DFT results

When HgGeS (P3m1) is calculated with r2SCAN+rVV10, the formation energy is -0.16 eV per atom.
When K2UF6 (P-62m) is calculated with HSE06, the formation energy is -3.63 eV per atom.
We ran r2SCAN+D3(BJ) on ordered GaGeTe0.75S0.25 (Pm) and found that its formation energy is -0.33 eV per atom.
When LaMnNP (P4/nmm) is calculated with PBEsol, the formation energy is -1.26 eV per atom.
When Sc2AuAl (P4/mmm) is calculated with r2SCAN+SOC, the formation energy is -0.68 eV per atom.
We ran r2SCAN on BAl4AsSb4 (Imm2) and found that its formation energy is -0.06 eV per atom.
We ran HSE06 on Au3Ag4Zn2In3 (P3m1) and found that its formation energy is 0.00 eV per atom.
When LaGeO2Br (I4mm) is calculated with PBEsol+D3 (remark: doubtful: it includes the strain energy of another functional's geometry), the formation energy is -2.28 eV per atom.